According to r2SCAN meta-GGA, Ir2BeAl (space group P4/mmm) (no spin) has a mass density of 14.40 g/cm^3, a cohesive energy of 6.26 eV per atom and a density of states at the Fermi level of 0.201 per eV per atom.
According to r2SCAN meta-GGA, hexagonal TiMo₃N₄ (space group P6₃mc, #186) has a mass density of 8.18 g/cm^3, an energy above the convex hull of competing phases of 85 meV/atom, a cohesive energy of 5.89 eV per atom and a density of states at the Fermi level of 0.60 per eV per atom.
According to r2SCAN meta-GGA, a (0001) slab of 1T-nickel ditelluride (slab: large) has a r²SCAN adsorption energy of O of 1.90 eV, an OOH adsorption energy (r2SCAN) of 4.35 eV and a r2SCAN adsorption energy of O relative to that of OOH of -2.45 eV.
According to rev-vdW-DF2, monoclinic Rh₉(NH₃)₂(AsS)₉ (space group P2₁, #4) has a mass density of 6.35 g/cm^3 and an energy above the convex hull of competing phases of 29 meV/atom.